First-principles data

## wurtzite GaN (P6₃mc), F on the N site next to Be on the Ga site
DFT-HSE06 results
total magnetisation (charge state +1): 0 μ_B
total magnetisation (charge state -1): 0 μ_B

## β-Ga₂O₃ (C2/m), Sn on the Ga site next to Hf on the Ga site
DFT-HSE06 results
total magnetisation (charge state +2): 0 μ_B

## baddeleyite-type HfO₂, Ti on the Hf site next to Al on the Hf site
DFT-HSE06 results
remark: the host may rearrange around Al_Hf–Ti_Hf(+1)
total magnetisation (charge state +1): 2 μ_B

## monoclinic ZrO2 (P21/c), Ge on Zr's site next to Mg on Zr's site
DFT-HSE06 results
total magnetisation (charge state -2): 0 μ_B
total magnetisation (charge state -4): 0 μ_B

## zincblende GaP, interstitial H next to interstitial H
DFT-HSE06 results
total magnetisation (charge state 0): 0 μ_B

## monoclinic HfZrO₄ (Pc), vacancy on the Hf sublattice, atomically ordered alloy
DFT-HSE06 results
remark: v_Hf(0) can rearrange into a lower defect; the host may rearrange around v_Hf(0); v_Hf can rearrange into a lower defect
total magnetisation (charge state 0): 0 μ_B

## 2H-AlN, C on the N site next to C on the N site
DFT-HSE06 results
remark: C_N–C_N(+4) may not be converged
total magnetisation (charge state +4): 0 μ_B

## 4H-SiC (P63mc), Ga on Si's site next to a vacancy of Si
DFT-HSE06 results
remark: Ga_Si–v_Si(0) can rearrange into a lower defect; Ga_Si–v_Si can rearrange into a lower defect
total magnetisation (charge state 0): 1 μ_B

## diamond cubic Si, substitutional P next to substitutional B
DFT-HSE06 results
total magnetisation (charge state 0): 0 μ_B

## B1 MgO, Na on the Mg site
DFT-HSE06 results
total magnetisation (charge state 0): 1 μ_B
total magnetisation (charge state -1): 0 μ_B

## alpha-quartz SiO2 (P3221), B on Si's site next to Mg on Si's site
DFT-HSE06 results
remark: the host may rearrange around B_Si–Mg_Si(+2); another spin is within 0.1 eV
total magnetisation (charge state +2): 3 μ_B

## bixbyite In2O3 (Ia-3), Si on In's site next to interstitial O
DFT-HSE06 results
total magnetisation (charge state +3): 0 μ_B
total magnetisation (charge state +2): 1 μ_B
total magnetisation (charge state +1): 0 μ_B
total magnetisation (charge state -1): 0 μ_B

## cubic C (Fd3̄m), interstitial C next to substitutional Be
DFT-HSE06 results
remark: Be_C–C_i(+2) has rearranged away from the named sites
total magnetisation (charge state +2): 0 μ_B

## anatase (TiO₂), Y on the Ti site next to Al on the Ti site
DFT-HSE06 results
total magnetisation (charge state 0): 0 μ_B
total magnetisation (charge state -2): 0 μ_B

## sinoite (Si₂N₂O), vacancy on the Si sublattice next to a vacancy on the N sublattice
DFT-HSE06 results
remark: v_N–v_Si can rearrange into a lower defect; another spin is within 0.1 eV
total magnetisation (charge state +2): 3 μ_B

## rutile SnO₂ (P4₂/mnm), vacancy on the Sn sublattice
DFT-HSE06 results
remark: v_Sn can rearrange into a lower defect
total magnetisation (charge state -3): 1 μ_B